DFT results

We ran r²SCAN+rVV10 on ZnS (110) (F-43m) on top of La<sub>2</sub>TiO<sub>5</sub> (001) (Pnma) and found that its separation work is 1.19 J m-2, its shortest interfacial contact distance is 1.92 Å and its interfacial dipole is 1.92 eV.
When P63/mcm Sc5Si3(10-10) on Pm-3m BaSnO3(110) is calculated with r²SCAN+rVV10 with HSE06 band edges (remark: this method failed a lab check: a barrier's change between two metals on one substrate), the electron injection barrier is -0.627 eV and the hole injection barrier is 3.21 eV.